First-principles data

Calculations on Al3S2 in R-3m with RPA@r2SCAN yield an enthalpy of formation of -0.6 eV/atom.
With PBEsol, we obtain for trigonal In3AlNAs3 in P3m1 an enthalpy of formation of -0.1 eV/atom.
With SevenNet-0 (machine-learned potential), we obtain for monoclinic BaSiN2O8 in C2/m (remark: without LO-TO splitting) a highest phonon wavenumber at q = 0 (without LO–TO splitting) of 1120 cm⁻¹.
With PBEsol, we obtain for Ti3Ru4Ni2Al3 in P3m1 a near-Fermi-level density of states (DOS, window half-width ≈ 0.4 eV) of 0.523 states/eV per atom and a total energy with respect to the P-3m1 configuration with 67% unlike-atom pairs of 4.876 meV/atom.
With r2SCAN, we obtain for orthorhombic BaSr4La in Amm2 a near-Fermi-level density of states (DOS, window half-width ≈ 0.2 eV) of 1.574 states/eV per atom.
Calculations on rhombohedral LiClF6 in R-3 with r2SCAN+D3(BJ) (remark: doubtful: it includes the strain energy of another functional's geometry) yield an enthalpy of formation of -1.1 eV/atom.
Calculations on orthorhombic IrIn2 in Fddd with PBEsol yield a computed bandgap energy of 0.0 eV.
Calculations on trigonal ZrMo2Si3C6 in P3m1 with OFR2 yield a near-Fermi-level density of states (DOS, window half-width ≈ 0.4 eV) of 0.323 states/eV per atom.